Simulation summary

MACE-MPA-0 (machine-learned potential) run on Hf3TaPd2Si4 in Cm finished: E_form = -0.77 eV/atom
PET-OMAD-S (machine-learned potential) run on Zr3MoSi2 in Cmmm finished: lowest optical phonon frequency at Γ (imaginary shown as negative) = 124.5 1/cm
DFT (LDA) run on Ga4SnAs2Se in I-42m (remark: without LO-TO splitting) finished: ω_max(Γ) = 263 1/cm
DFT-r2SCAN run on Ba2HoSbO6 in Fm-3m, under biaxial strain of -1.5% in the (001) plane (remark: not the ground state) finished: magnetic moment per atom = 0.40 μB per atom